Calculated properties

We ran LAK on r²SCAN geometries on an O atom (bonded to 1 In and 2 Ga at 1.81 to 2.12 Å) in amorphous InGaO_x (In/Ga = 1/1) (pristine, quenched model 7) (remark: such values missed their lab check; a learned potential made the glass) and found that its NQCC C_Q for ¹⁷O is 5.04 MHz.
We ran DD-PBE0 on HSE06 geometries on a pair made of P incorporated on the Si sublattice and F incorporated on the O sublattice in zircon-type ZrSiO4 (charge +1, spin 1/2, about Cs symmetry, nucleus: O with 1 Si at 1.64 Å and 2 Zr at 2.15 to 2.29 Å, 2.79 Å from the atom with the most spin, mean of 2 alike) (remark: this charge is never the stable one) and found that its Fermi contact hyperfine coupling a_iso of ¹⁷O is -21.8 MHz, its uniaxial hyperfine constant b of the oxygen-17 nucleus (A∥ = a + 2b) is -7.99 MHz, its electric quadrupole interaction constant eQV_zz/h of O-17 is -2.68 MHz and its spin density integrated over the atom's Voronoi cell is 0.052 electrons.
When N_O defect near the interface between amorphous SiO2 and the amorphous InGaZnO4 beneath it (0.8 Å from interface 1 in a-InGaZnO4, coordinated by 1 Ga, 1 In and 1 Si) is calculated with HSE06 (remark: one site in one model; a metastable level; the glass itself may hold the carrier; includes a wider rearrangement of the stack; not converged with the cell's size; this method missed its lab check; includes rebonding), the configuration-coordinate difference ΔQ between the +2 and +1 charge states is 29.2 amu^½ Å.
When the band of the O-H stretch of hydrogen-bonded OH bonded to two Al and Zn (the lower in wavenumber of 2 such; one mode per cell) at the reacting site after the step O-SiMe3* + ZnEt2 → O-ZnEt* + SiMe3Et (earlier: SiMe3(NMe2) binds at O-H and loses NMe2 as HNMe2) on hydroxyl-terminated α-Al2O3(0001) (15.3 μ-OH/nm²) (slab model with a cell area of 1.4 nm²) is calculated with GGA-PBEsol (remark: such values missed their lab check in r2SCAN+rVV10; another conformer than in r2SCAN+rVV10; the product may have lower forms), the harmonic wavenumber is 3325 cm-1.
When a pair made of Y incorporated on the Hf sublattice and C incorporated on the O sublattice in o-hafnium oxide (Pca21) (lowest-energy structure taken separately for each charge) is calculated with DD-r²SCAN (remark: not checked against measurements), the lowest eigenvalue of the elastic dipole tensor in charge state -1, with the Fermi level at the VBM (positive for lattice expansion) is 7.7 eV, the second-largest principal value of the elastic dipole tensor P_ij at q = -1 with the Fermi level at the valence band edge (positive sign for expansion) is 13.0 eV and the maximum principal elastic dipole, charge -1, E_F − E_VBM = 0 (positive for expansion) is 26.0 eV.
We ran RPBE//rev-vdW-DF2 on Si2H6(ads) → 2 SiH3(ads) on Mo(110) with 7.1 preadsorbed F atoms per nm² (periodic surface cell of 1.12 square nanometres) (remark: the layer rearranges into a higher form than its reference, and a lower one may exist; an adsorbed state may be short-lived; no saddle, and the path may rise further; the top lies below the separated reactants or products) and found that its E_max(proposed path) − E(separately adsorbed products) is -0.14 eV.
We ran LAK on r²SCAN geometries on an In atom (neighbours O at 2.08, 2.11, 2.14, 2.20 and 2.32 Å; nearest metal Zn at 2.76 Å; 3.59 Å from the defect) at an O vacancy with one H 3.9 Å away (charge 0; as H on metal; the missing O was bonded to 1 In, 2 Ga and 1 Zn; the metals nearest to the vacant site are In at 2.0 Å, Zn at 2.3 Å, Zn at 2.4 Å, In at 2.6 Å and Zn at 3.5 Å) in InGaZnO4 in a low-density amorphous state at 5.24 g/cm³ (remark: not checked against measurements; a learned potential made the glass; it may ionize in a larger cell; the isotropic part lacks core polarization; this form is never the stable one in HSE06) and found that its isotropic part of the ¹¹⁵In hyperfine tensor is 253 MHz, its ¹¹⁵In hyperfine interaction along the principal axis of weakest coupling is 251 MHz, its principal value of A(¹¹⁵In) with the second-largest magnitude is 252 MHz and its strongest principal hyperfine coupling to the indium-115 nucleus is 255 MHz.
When the reaction 3 Mo((CH3)3CN)2(N(CH3)2)2(g) + SiHCl3(g) → Mo3Si(s) + 6 CH3C(CH2)CH3(g) + 6 CH3NCH2(g) + 5 H2(g) + 3 N2(g) + 3 HCl(g) is calculated with ωB97M(2) with measured sublimation enthalpies and rev-vdW-DF2's formation energy of the solid (remark: the same calculation in ωB97M-V missed its lab check), the ΔH(298 K) of reaction is 8.76 eV.
We ran LAK on r²SCAN geometries on an O atom (bonded to 1 Ga and 3 Zn at 1.86 to 2.09 Å) in amorphous GaZnO_x (Ga/Zn = 1/5) (pristine, quenched model 4) (remark: such values missed their lab check; a learned potential made the glass) and found that its NQCC C_Q for ¹⁷O is -0.89 MHz.
We ran r²SCAN+rVV10 on the band of the antisymmetric N-C stretch of CH3 bonded to N (mixed with the rock of CH3 bonded to N; the higher in wavenumber of 2 such; 4 modes per cell) at the reacting site after the step Hf(NMe2)4 → Hf(NMe2)3* + NMe2* on pristine Ru(0001) slab (slab model with a cell area of 1.0 nm²) (remark: such values missed their lab check in r2SCAN+rVV10; the product may have lower forms) and found that its ω_harm (intensity-weighted mean) is 1166 cm-1.
When a pair made of Cr in an interstitial position and Au on a lattice site in diamond cubic silicon (charge +1, spin 1, about C3v symmetry, nucleus: Cr with 9 Si at 2.49 to 2.77 Å and 1 Au at 2.59 Å, part of the defect and with the most spin) is calculated with HSE06 (remark: transition-metal guests' couplings missed their lab check; may be spin-contaminated; the orbital term is left out, and may be large), the smallest-magnitude principal HFCC A_ii(⁵³Cr) is 41.9 MHz, the ⁵³Cr A-tensor principal component of second-largest magnitude is 41.9 MHz, the largest-magnitude principal value of the ⁵³Cr hyperfine tensor is 49.8 MHz and the core-polarisation term in a_iso(⁵³Cr) is 101 MHz.
We ran HSE06 on r²SCAN+rVV10 geometries on vacancy-compensated Eu-doped HfO2 (monoclinic, P21/c) with 6.25% Eu on cation sites and 1.56% vacancies on O sites (stress-free, Hf30Eu2O63 SQS supercell, one configuration) (remark: not checked against measurements) and found that its energy referenced to the polar Pca21 structure is -58.0 meV per formula unit.
We ran DLPNO-CCSD(T)/CBS//B3LYP-D4 plus ωB97M-V/SMD solvation on neutral aqueous hydrolysis of Si(OSiH3)F2–OSiH3 (a cluster mimicking SiO2) at the Si–O bond (1 extra explicit H2O, pure water, associative mechanism) (remark: this method missed its lab check; the change with temperature is unreliable) and found that its log10 of the per-bond transition state theory rate in s⁻¹ at 80 °C in pure H2O is -1.1 and its log10 of the per-bond transition state theory rate in s⁻¹ at 160 °C in pure H2O is -0.2.
When one H atom on free-standing monolayer 1H-MoS2 with two S vacancies, one in each face and as close as they can be (at the transition state for passing through) is calculated with RPBE-D3(0) on r²SCAN+rVV10 geometries, the net spin magnetic moment μ_s is 1 Bohr magnetons.
When amorphous Co35Mo65 (melt-quenched, begun with parallel moments) is calculated with GGA-PBEsol (remark: a learned potential made the glass), the mean absolute magnetic moment per atom is 0.01 Bohr magnetons and the maximum absolute atomic magnetic moment is 0.32 Bohr magnetons.
We ran harmonic transition-state theory on r²SCAN+rVV10//rev-vdW-DF2 on SiH4(ads) → SiH3(ads) + H(ads) on Si-terminated NbSi2(10-12), CH3-precovered at 7.8 nm⁻² (periodic surface cell of 1.53 square nanometres) (remark: the same calculation in rev-vdW-DF2 missed its lab check on clean surfaces' barriers; the surface itself rearranges; the layer rearranges into a higher form than its reference, and a lower one may exist; may include a further rebuilding of the surface; any barrier to entering the layer is left out) and found that its log10(reaction probability per collision from the gas) at 300 °C, site blocking by the layer ignored is -1.1.
When a pair made of Si incorporated on the B sublattice and Be incorporated on the B sublattice in hexagonal boron nitride (at the measured lattice, charge +1, spin 1/2, about C1 symmetry, nucleus: Be with 3 N at 1.55 to 1.58 Å, part of the defect, 1.58 Å from the atom with the most spin) is calculated with HSE06, the p-orbital spin population in the atom's PAW sphere is -0.006 electrons.
We ran PBEsol on r²SCAN+rVV10 geometries on a shorted FeCAP made of (001)-oriented Pca21 ZrO2 and W(110) electrodes (8 cation planes thick, bcc W strained to fit the film, abrupt single-domain model, polarization counted from cubic fluorite, with 1/2 O added for each outermost cation at its top interface, polarized away from the top interface) (remark: the same calculation in HSE06 missed its lab check) and found that its electron barrier Φ_e at the interface with negative bound polarization charge is 1.25 eV, its Φ_n (P pointing toward the interface) is 1.63 eV, its φ_Bp at the interface where P points from the electrode into the film is 2.59 eV and its hole barrier Φ_h at the interface with positive bound polarization charge is 2.21 eV.
When a Zn atom (bonded to 3 O; 3.68 Å from the defect) at an O vacancy holding one H (charge -1; as H on metal; the missing O was bonded to 3 In and 1 Zn; nearest metals In at 2.0 Å, In at 2.1 Å, Zn at 2.4 Å, Zn at 3.2 Å and Zn at 3.2 Å) in amorphous mixed oxide of indium, gallium and zinc in the atomic proportions 2:1:3 is calculated with LAK on r²SCAN geometries (remark: such values missed their lab check; a learned potential made the glass; it may ionize in a larger cell; metals trap two of the electrons, and in HSE06 such forms are almost never as stable as charge +1; includes a lasting rearrangement of the glass), the electric quadrupole interaction constant C_Q(⁶⁷Zn) is -17.7 MHz.
We ran HSE06 on Co on Si's site near the interface of pseudomorphic Si0.75Ge0.25 on Si(001) (2.1-Å depth into Si0.75Ge0.25 relative to interface 1, bonded to 4 Si atoms) (remark: one site in one model) and found that its effective electron correlation energy, U_eff, of the defect in charge state -1 is 0.38 eV.
When Al3Sc (L12, Cu3Au structure type), Σ5 (310)[001] symmetric tilt GB, Mo on Al site (one impurity atom per 1.06 nm²) is calculated with RPBE (remark: not checked against measurements), the E_seg,min (from a substitutional site in bulk Al3Sc, negative if bound) is -1.38 eV.
We ran r²SCAN on HSE06 geometries on a pair made of Li in an interstitial position and Be incorporated on the Ga sublattice in beta-gallium oxide (charge +1, spin 1/2, on the Ga site with 4 O at a mean 1.84 Å, about Cs symmetry, nucleus: O with 4 Ga at 1.89 to 2.11 Å, 2.63 Å from the atom with the most spin, mean of 2 alike) and found that its electric quadrupole interaction constant eQV_zz/h of O-17 is -2.20 MHz and its spin density integrated over the atom's Voronoi cell is 0.049 electrons.
When a recoiling Ga atom in InGaAs2 (CuAu-ordered zinc blende structure, bonded to 4 As, 144-atom cell at 0 K, kicked about 3° off [-1-1-1], 68° from pointing at a bonded neighbour, on a line that passes 2.2 Å from the In atom 3.5 Å ahead, one trajectory after a recoil of 7.57 eV) is calculated with RPBE on r²SCAN geometries (remark: not checked against measurements), the stored energy E_stored of the displacement damage after structural relaxation is 3.88 eV.
We ran RPBE on r²SCAN+rVV10 geometries on a shorted FeCAP made of (111)-oriented Pca21 HfO2 and Ru(0001) electrodes (6 cation planes thick, hcp Ru strained to fit the film, abrupt single-domain model, polarization counted from cubic fluorite, with 1 O added for each outermost cation at its top interface, polarized toward the top interface) (remark: not checked against measurements) and found that its top-interface CBO shift from the stoichiometric-interface value is 0.68 eV.